Computed values

Au4In3Sn3 (space group P3m1)
functional: r²SCAN
elastic constant C11: 99.2 GPa
elastic constant C12: 70.7 GPa
elastic constant C13: 56.2 GPa
elastic constant C33: 130 GPa
elastic constant C44: 14.9 GPa
elastic constant C14: 1.5 GPa

GaS (space group C2/m)
functional: r2SCAN+rVV10
elastic constant C46: 13.8 GPa